First-principles data

When a Tl/AlAs(110) Schottky junction is calculated with r2SCAN meta-GGA, the γ_int is 0.88 J/m².

We ran r2SCAN meta-GGA on a MgPd/4H-SiC(000-1) Schottky junction and found that its γ_int is 1.77 J/m².

We ran r2SCAN meta-GGA on a LaSi2/ZnSe(001) Schottky junction and found that its γ_int is -0.76 J/m².

When NiAs on Ga2AsP(001) is calculated with r2SCAN meta-GGA, the γ_int is 1.04 J/m².

We ran r2SCAN meta-GGA on a VRh/GaSb(001) Schottky junction and found that its γ_int is 0.37 J/m².

When NiSi2 on Si(110), with segregated Ge is calculated with r2SCAN meta-GGA, the γ_int is 0.89 J/m².

We ran r2SCAN meta-GGA on an Al/InAs(110) Schottky junction and found that its γ_int is 0.65 J/m².

When a Pt2Ge/ZnO(000-1) Schottky junction is calculated with r2SCAN meta-GGA, the γ_int is 1.01 J/m².